Calculated properties

1. clean Mo(110), band of the symmetric C-H stretch of CH3 bonded to three Mo (one mode per cell) at the reacting site after the step NMe2* → NMe* + CH3* (earlier: NMe2 is adsorbed alone), 1.1 nm² cell: rev-vdW-DF2 (remark: such values missed their lab check in r2SCAN+rVV10; the product may have lower forms) harmonic normal-mode frequency 2652 cm⁻¹
2. zinc-blende AlAs, complex formed by a vacancy on the arsenic sublattice and a beryllium-for-aluminum substitution (V_{As}–Be_{Al}), charge 0, C3v symmetry, local vibrational mode: the 2nd highest of 2, in a phonon gap: DFT-r2SCAN (remark: its lab check passed, but had no case like this) mode frequency (harmonic) 289 cm⁻¹, vibrational wavenumber in the harmonic approximation using a cell with 64 sites and a single k point 282 cm⁻¹
3. low-cristobalite SiO2(101) (single-silanol coverage: 4.9 nm⁻²), band of the Mo-Cl stretch of Cl bonded to Mo (one mode per cell) at the reacting site after the step O-MoCl4* + H2O → O-MoCl3(OH)* + HCl (earlier: MoCl5 binds at O-H and loses Cl as HCl), 1.6 nm² cell: DFT-PBEsol (remark: such values missed their lab check in r2SCAN+rVV10; the product may have lower forms; less sure, as it couples to atoms that were held) harmonic normal-mode frequency 422 cm⁻¹
4. amorphous InGaZnO4 surface carrying 6.9 × 10¹⁴ OH/cm², band of the symmetric Zn-O stretch of O bonded to Al and two Zn (mixed with the Zn-O stretch of OH bonded to two Zn; In-O stretch of OH bonded to Al and In; one mode per cell) at the reacting site after the step O-AlCl2* + H2O → O-AlCl(OH)* + HCl (earlier: AlCl3 monomer binds at O-H and loses Cl as HCl), 1.2 nm² cell: rev-vdW-DF2 (remark: such values missed their lab check in r2SCAN+rVV10; one small patch, and a learned potential made the glass; the product may have lower forms; less sure, as it couples to atoms that were held) harmonic normal-mode frequency 427 cm⁻¹
5. 4H-SiC in P6_3mc, complex formed by interstitial nitrogen and a nitrogen-for-carbon substitution (N_{i}–N_{C}), 4H polytype, charge +1, Cs symmetry, local vibrational mode: the 4th highest of 5, in a phonon gap: DFT-r2SCAN (remark: its lab check passed, but had no case like this) mode frequency (harmonic) 668 cm⁻¹, ω_harm (¹⁴N → ¹⁵N at both defect N sites) 664 cm⁻¹
6. Ru(0001) + 1/4 ML O (hcp hollows, 2×2), band of the rock of CH3 bonded to three Ru (the higher in wavenumber of 2 such; one mode per cell) at the reacting site after the step AlMe3 → AlMe2* + Me*, 1.0 nm² cell: rev-vdW-DF2 (remark: such values missed their lab check in r2SCAN+rVV10; the product may have lower forms) harmonic normal-mode frequency 651 cm⁻¹
7. hydroxylated WZ ZnO(10-10) (per nm²: 3.0 terminal OH, 3.0 μ-OH, 3.0 H2O), band of the Zn-O stretch of OH2 bonded to Zn (mixed with the antisymmetric Zn-O stretch of OH bonded to three Zn; 4 modes per cell), 1.3 nm² cell: rev-vdW-DF2 (remark: such values missed their lab check in r2SCAN+rVV10) intensity-weighted mean harmonic frequency 374 cm⁻¹
8. clean Si(001)-(2×1) surface, band of the bend of SiH bonded to three Si (2 modes per cell) at the reacting site after the step Ge2H6(g) → Ge2H5* + H* (at neighbouring atoms of two dimers in one row (bare Si and bare Ge)), 2.4 nm² cell: rev-vdW-DF2 (remark: the product may have lower forms) intensity-weighted mean harmonic frequency 601 cm⁻¹
9. 2H-MoS2 in P63/mmc, N on S's site next to a vacancy of S, 2H polytype, at the measured lattice, charge 0, Cs but nearly C3v symmetry, local vibrational mode: the 2nd highest of 3: DFT-HSE06 mode frequency (harmonic) 687 cm⁻¹
10. hexagonal GaN, complex formed by a manganese-for-gallium substitution and a lithium-for-gallium substitution (Mn_{Ga}–Li_{Ga}), charge -2, Cs symmetry, local vibrational mode: the 7th highest of 8, in a phonon gap: DFT-r2SCAN (remark: its lab check passed, but had no case like this) mode frequency (harmonic) 415 cm⁻¹, harmonic frequency with ⁶Li replacing ⁷Li at the defect's Li site 425 cm⁻¹, harmonic wavenumber after ¹⁴N → ¹⁵N isotope substitution at an N site 2.03 Å from the defect Li atom 413 cm⁻¹
11. NH2/NH-terminated β-Si3N4(0001) (6.0 NH2 nm⁻², 6.0 NH nm⁻²), band of the scissor of NH2 bonded to Si (one mode per cell) at the reacting site before the step N-H* + N-HfCl3* → (N)2HfCl2* + HCl (earlier: HfCl4 binds at N-H and loses Cl as HCl), 1.5 nm² cell: rev-vdW-DF2 (remark: such values missed their lab check in r2SCAN+rVV10) harmonic normal-mode frequency 1510 cm⁻¹
12. clean Ta(110), band of the bend of CH bonded to two C and two Ta (mixed with the skeletal bend at CH bonded to two C and two Ta; the 9th highest in wavenumber of 9 such; one mode per cell) at the reacting site after the step RuCp2 → Ru(C5H5)* + C5H5*, 1.2 nm² cell: rev-vdW-DF2 (remark: such values missed their lab check in r2SCAN+rVV10; the product may have lower forms) harmonic normal-mode frequency 701 cm⁻¹